formula  symmetry  case  method  electron affinity [eV]
SbAt$_3$  R$\bar{3}$, #148  two-dimensional structure, 2 layers thick  v2-sregTM  4.1